Ta2O5 (Cmmm), (100) surface, 7.7 Å film by PW91 (remark: doubtful: it includes the strain energy of another functional's geometry) => E_surf 0.7 J m⁻²